Calculations on CaBeSiO4 (P-1) with G0W0@r²SCAN, before the exciton yield a computed E$_g$ (G0W0, no excitonic correction) of 8.68 eV.